{"compound": "amorphous In-Zn-O with In:Zn = 2:1", "system": "In atom (bonded to 6 O at 2.05 to 2.30 Å), quenched structure 2, no defects", "method": "r²SCAN with semicore states", "remark": "such values missed their lab check, which had only other elements; a learned potential made the glass", "¹¹⁵In C_Q [MHz]": -188}
{"compound": "InGaZnO4 in the amorphous phase", "system": "In atom (bonded to 6 O; 3.02 Å from the defect) at interstitial H (charge -1; as H on metal; nearest metals Ga at 1.6 Å, Zn at 2.0 Å, Ga at 2.8 Å, In at 3.0 Å and Ga at 3.3 Å)", "method": "HSE06 on r²SCAN geometries", "remark": "such values missed their lab check, which had only other elements; a learned potential made the glass; usually not the lowest form at this charge; includes a lasting rearrangement of the glass", "¹¹⁵In C_Q [MHz]": -221}
{"compound": "amorphous phase of In-Ga-Zn-O with 4:2:3 cation stoichiometry", "system": "In atom (bonded to 6 O at 2.13 to 2.38 Å), quenched structure 4, no defects", "method": "HSE06 on r²SCAN geometries", "remark": "such values missed their lab check, which had only other elements; a learned potential made the glass", "¹¹⁵In C_Q [MHz]": 244}
{"compound": "amorphous In-Ga-O with In:Ga = 1:2", "system": "In atom (bonded to 5 O at 2.09 to 2.18 Å), quenched structure 1, no defects", "method": "r2SCAN", "remark": "such values missed their lab check, which had only other elements; a learned potential made the glass", "¹¹⁵In C_Q [MHz]": 211, "electric field gradient asymmetry parameter": 0.86}